Computed values

O1 Zn1 (11-20) surface in R3m, 9.7 Å thick
functional: GGA-PBEsol
ionisation energy: 6.1 eV
experimental value: O1 Zn1 (P63mc): ionisation energy = 7.82 eV (photothreshold)

anti-Ruddlesden-Popper Na4OI2 (1 0 0) surface, 4.6 Å thick
functional: MS-PBEl
ionisation energy: 4.3 eV

Ca1 H1 P1 Zn1 (11-20) surface in R-3m, 9.9 Å thick
functional: GGA-PBEsol
ionisation energy: 4.0 eV

B2 C2 Sr1 (1 0 0) surface in P4/mbm, 13.5 Å thick
functional: r²SCAN+D3(BJ)-ATM+SOC
ionisation energy: 4.1 eV